Simulation summary

Calculations on an O vacancy in amorphous Ga-Zn oxide (Ga:Zn = 1:5) (150-atom sample no. 5) with DD-PBE0 + transition-state theory with r2SCAN prefactors (remark: a learned potential made the glass; not checked against measurements) yield a log10 of the defect diffusion coefficient in cm²/s for charge state +2 at 100 °C of -21.6, a log10 of the defect diffusion coefficient in cm²/s for charge state +2 at 200 °C of -17.2, a log10 of the defect diffusion coefficient in cm²/s for charge state +2 at 300 °C of -14.5 and a log10 of the defect diffusion coefficient in cm²/s for charge state +2 at 400 °C of -12.6.